Calculated properties

β-Si3N4(0001) with 6.0 OH and 6.0 NH per nm², reaction O-H* + Mo(NtBu)2(NMe2)2 → O-Mo(NtBu)(NHtBu)(NMe2)2* (Mo(NtBu)2(NMe2)2 = bis(tert-butylimido)bis(dimethylamido)molybdenum), 1.50 nm² cell, gas at 10 Pa by transition-state theory on ωB97M-V//r2SCAN+rVV10 (remark: r2SCAN+rVV10 missed its lab check on sticking probabilities; a lower path may exist; the slab has a lower form; with estimated vibrations) => log10 of the rate constant of the reaction from the adsorbed state in s⁻¹ (250 °C) 5.0
InGaZnO4 in No. 10, vacancy–Sn complex (V_Zn–Sn_Ga), Ga and Zn ordered in rows, charge 0, spin 1/2, about C1 symmetry, nucleus: O with 3 In at 2.20 to 2.22 Å, with the most spin by PBEsol on HSE06 geometries (remark: this charge is never the stable one) => isotropic ¹⁷O hyperfine coupling a -20.0 MHz, axial ¹⁷O hyperfine coupling b (A∥ = a + 2b) -71.0 MHz, quadrupole coupling eQVzz/h of ¹⁷O -5.91 MHz, net spin on the atom (in its Voronoi cell) 0.492 electrons
diamond cubic Si in Fd-3m, Sn on Si's site next to interstitial C, charge +1, spin 1/2, about Cs symmetry, nucleus: Sn with 4 Si at 2.55 to 2.70 Å, part of the defect, 3.88 Å from the atom with the most spin by DD-PBE0 on HSE06 geometries (remark: sensitive to the k-mesh; the isotropic part lacks core polarization) => isotropic ¹¹⁹Sn hyperfine coupling a 12.2 MHz, axial ¹¹⁹Sn hyperfine coupling b (A∥ = a + 2b) -1.16 MHz
Ti-doped Ir(111) (one substitutional Ti in the topmost layer) by r2SCAN+rVV10 on rescaled rev-vdW-DF2 geometries (remark: the same calculation in rev-vdW-DF2 missed its lab check on pure metals) => substitution energy (Ti taken from solid Ti, Ir returned to solid Ir) -2.63 eV, segregation energy (from the like site 4.4 Å deep, negative if this site is favored) 0.27 eV
SrO in the rock-salt structure, stress-free, space group Fm-3m, pseudocubic axes a ≤ b ≤ c, single domain at 0 K and fixed strain by r2SCAN+rVV10 with its own Born charges and ε∞ => static permittivity along a 16.2, static permittivity along b 16.2, static permittivity along c 16.2
Al(CH3)3 adsorbed on the Ru (0001) facet by rev-vdW-DF2 (remark: some starts fell apart, so it may be short-lived) => shortest bond from adsorbate Al to surface Ru 2.53 Å, shortest bond from adsorbate C to surface Ru 2.49 Å, Al-C bond length within the adsorbate 2.03 Å
diamond-cubic Ge in Fd-3m, O on Ge's site, at the measured lattice, charge -2, Cs symmetry, atom: the defect's O, with 2 Ge as neighbours by r2SCAN meta-GGA => bond angle Ge-O-Ge 152 degrees
NH2/hydroxylated bixbyite In2O3(111), bridging OH density 3.4 nm⁻², non-dissociative adsorption, θ = 0.56 nm⁻² by rev-vdW-DF2//r2SCAN+rVV10 (remark: not checked against measurements; a self-trapped state could be lower; the gap nearly closes, so it's sensitive to the cell and method; a bond of the surface opens) => adsorption energy (negative if bound) -1.36 eV